optB88-vdW//rev-vdW-DF2 gives Ir(MeCp)(chd) adsorbed on Ir(111) precovered with 1.2 (MeCp) per nm² (1.61 nm² cell, chd: 1,3-cyclohexadiene) (remark: the same calculation in rev-vdW-DF2 missed its lab check on clean surfaces) an adsorbate binding energy (negative = attractive) of -1.13 eV.

LAK ΔSCF on r²SCAN geometries gives a metal with a share of the trapped electrons at an O vacancy holding one H (charge -1; with two electrons trapped on metals) in a-InGaZnO₄ (cooling rate 3 K/ps) (remark: not checked against measurements; a learned potential made the glass; without the cell's charged background, about 0.2 eV higher per unit of positive charge; most sites may ionize in a larger cell; most sites are probably less stable than at charge +1) a Zn 2p ⟨ΔE_b⟩ over 6 Zn sites (zero at the mean Zn binding energy of the film without defects) of -0.17 eV, a Zn 2p XPS binding-energy shift from the element's average in the defect-free film (lowest of 6 sites occupied by Zn) of -0.48 eV and a Zn 2p binding energy minus its mean over Zn atoms in the defect-free film, highest of 6 sites where the atom in question is Zn of 0.06 eV.

r²SCAN on r²SCAN+rVV10 geometries predicts that an N atom (in C6H14N; bonded to 2 C, and to Ru of the surface) of the adsorbed product of the step SiH3(NiPr2) → SiH3* + NiPr2* on pristine Ru(0001) (surface coverage 0.99 nm⁻²) (remark: the product may have lower forms) has a Bader charge on N in the ground state of -1.05 e, a Bader charge on core-ionised N, counting the hole's positive charge of -1.11 e and a screening electrons gained by the adsorbate with the core hole (Bader count, which overstates charge transfer) of 0.76.

a collision-limit estimate on ωB97M(2)//PBE0-D3(BJ) gives the gas-phase reaction YCp3(PMe3) → YCp3 + PMe3 (remark: not checked against measurements) a log₁₀ of the upper-bound high-pressure-limit rate coefficient in s⁻¹ at 200 °C of 8.8, a log₁₀ of the upper-bound high-pressure-limit rate coefficient in s⁻¹ at 300 °C of 10.5 and a log₁₀ of the upper-bound high-pressure-limit rate coefficient in s⁻¹ at 400 °C of 11.7.

transition-state theory on optB88-vdW//r²SCAN+rVV10 predicts that the reaction Ru(tmm)(CO)3 → Ru(tmm)(CO)2* + CO (Ru(tmm)(CO)3 = tricarbonyl(trimethylenemethane)ruthenium) at a full inhibitor layer of HCOOH (bound by HCOOH + OH* → CHO2* + H2O; 1.4 per nm²), less one molecule per cell, on SiOCH, modeled as methylated amorphous SiO₂ with 2.8 Si-CH₃ and 1.4 OH per nm² (cell footprint 1.45 nm², gas pressure set to 10 Pa) (remark: not checked against measurements; an unconfirmed saddle; one patch of a glass that a learned potential made; the slab may have a lower form; with estimated vibrations) has an activation energy of the reaction from the adsorbed state, from the local Arrhenius slope at 250 °C of 1.69 eV, a log10 of the forward rate constant from the adsorbed state (s⁻¹) at 250 °C of -3.2, a common logarithm of the rate coefficient for the reverse process (per second) at 250 °C of 9.4 and a log10 of the reactive sticking probability at 250 °C of -15.3.

r²SCAN+rVV10 gives tetragonal (P42/nmc) HfO2 with Mg on 6.25% of the cation sites and compensating vacancies on 3.12% of the O sites (clamped to the polar phase's (111) plane at 0% biaxial strain, in its own lowest orientation, one quasi-random Hf30Mg2O62 cell) (remark: the tetragonal cell is distorted, and is tetragonal only on average) a Mg effective coordination number of 5.1, an average bond length of Mg of 2.048 angstrom, a Hf effective coordination number of 6.7, an average bond length of Hf of 2.135 angstrom, an O effective coordination number of 3.4 and an average bond length of O of 2.133 angstrom.

HSE06-D3(BJ)//r²SCAN+rVV10 gives an inhibitor layer of octylphosphonic acid (bound by OctPO3H2 + NH2* → PC8H18O3* + NH3) on a-Si₃N₄ with an areal density of 4.3 per nm² for NH₂ and 4.3 per nm² for NH (lateral cell area: 1.16 nm²) (remark: r2SCAN+rVV10 missed its lab check on layers' densities and losses; one patch of a glass that a learned potential made; the slab has a lower form) a saturation packing density, limited by available sites or by a loss of over 1.0 eV in energy gain relative to the first molecule of 4.3 molecules per nm².

r²SCAN+rVV10 predicts that the reaction O-H* + Mo(MeCp)(CO)2(NO) → O-Mo(CO)2(NO)* + MeCpH (Mo(MeCp)(CO)2(NO) = dicarbonyl(methylcyclopentadienyl)(nitrosyl)molybdenum) on hydroxylated monoclinic ZrO2(-111), with 4.5 bridging OH per nm² (1.33 nm² cell) (remark: not checked against measurements) has an E(adsorbed products) − E(separated reactants) of -0.21 eV, a reaction energy between isolated reactants and isolated products of 0.27 eV and an energy of desorption of the volatile product of 0.47 eV.

r²SCAN+rVV10 gives vacancy-compensated Gd-doped Pca2₁ HfO₂, Gd on 6.25% of cation sites and vacancies on 1.56% of O sites ((111) film, biaxial strain ε = -2%, one quasi-random cation arrangement in a Hf₃₀Gd₂O₆₃ cell) a volume per cation of 32.84 Å3, a d_polar, anion average, referenced to fluorite sites of 0.283 angstrom and a mean in-plane stress (tensile positive) of -8.2 GPa.

r²SCAN+rVV10//rev-vdW-DF2 gives the surface step Mo(CO)₆* + O* → Mo(CO)₅* + CO₂* on an Mo(110) slab carrying 4.6 preadsorbed O atoms per nm² (simulation cell of 1.75 nm² in the surface plane) (remark: the same calculation in rev-vdW-DF2 missed its lab check on clean surfaces' barriers; the barrier may be too high, as the path starts above the reactants' lowest state) a transition-state energy relative to the separately adsorbed reactants of 1.95 eV.

LAK on r²SCAN geometries gives a Zn atom (bonded to 4 O; 3.99 Å from the defect) at an O vacancy holding two H (charge 0; as two H on metals; the missing O was bonded to 1 In and 3 Zn; nearest metals Zn at 2.1 Å, Zn at 2.1 Å, Zn at 2.3 Å, In at 2.3 Å and Zn at 3.2 Å) in amorphous In-Zn oxide (In:Zn = 1:3) (remark: such values missed their lab check; a learned potential made the glass) a ⁶⁷Zn NQCC (C_Q) of -17.2 MHz.

r²SCAN gives the Ga–vacancy complex (Ga_Si–V_Si) in zinc-blende SiGe (space group F-43m, no. 216) (chemically ordered alloy, total spin moment of 0 μ_B in the -1 charge state and 1 μ_B in the -2 charge state) (remark: the same atoms are lower as another defect; the spin is unsure; the pair isn't bound at some charges; such values missed their lab check) an emission bandwidth at 0 K for electron capture by a center of charge -1 of 0.08 eV and a PL FWHM (0 K, hole capture, initial charge -2) of 0.06 eV.

transition-state theory with Eckart tunneling on PBE0-D3(BJ)//ωB97X-D3(BJ) gives the gas-phase silylation MoH2Cp2 + SiH4 → MoH2(SiH3)Cp + CpH (remark: not checked against measurements; part of the path wasn't followed, so the barrier may be higher; needs a change of spin, so may be far slower) a log10 of the high-pressure-limit rate constant (cm³ molecule⁻¹ s⁻¹) for the singlet pathway at 100 °C of -40.3, a log10 of the high-pressure-limit rate constant (cm³ molecule⁻¹ s⁻¹) for the singlet pathway at 200 °C of -32.9, a log10 of the high-pressure-limit rate constant (cm³ molecule⁻¹ s⁻¹) for the singlet pathway at 300 °C of -28.1 and a log10 of the high-pressure-limit rate constant (cm³ molecule⁻¹ s⁻¹) for the singlet pathway at 400 °C of -25.1.

LAK on r²SCAN geometries predicts that an O atom (bonded to 2 In and 2 Zn at 1.96 to 2.16 Å) in amorphous InGaZnO_x (In/Ga/Zn molar ratio 5/1/3) (sample 2, generated by quenching, no defect introduced) (remark: such values missed their lab check; a learned potential made the glass) has an oxygen-17 quadrupolar coupling C_Q of 2.31 MHz.

r²SCAN ΔSCF on r²SCAN+rVV10 geometries gives a surface Al atom (bonded to 3 N, and to F of the adsorbate; 0.1 Å above the adsorbate-free surface's top heavy atom; Al-N 1.88 to 1.95 Å, Al-adsorbate F 1.66 Å; one of 2 alike) beside reacted WF6 (split into F4W (on Al and N) and 2 × F (on Al)) on bare, unpassivated (10-10) AlN (surface coverage 1.08 nm⁻²) (remark: its lab check passed, but had no case like this; other products may be lower) a ΔE_B(Al 2p3/2) relative to the substrate line of 0.60 eV, an Al 2p3/2 CLS in the initial-state approximation, relative to the substrate peak of 0.13 eV and a final-state component of the Al 2p3/2 CLS (referenced to the substrate line) of 0.47 eV.

PBE0-D3(BJ)//ωB97X-D3(BJ) predicts that the gas-phase dissociative ionization e⁻ + ZrCl(OEt) → ZrCl⁺ + OEt + 2 e⁻ (remark: not checked against measurements; a ground state's spin is unsure; a structure keeps a stray imaginary mode) has a thermodynamic threshold (T = 0 K) of 11.63 eV.